Calculated properties

Interstitial C in Ni4GeSi in Pmn21 was studied in revTPSS, where its change in total magnetic moment of the cell on adding one C atom equals 0.00 μB.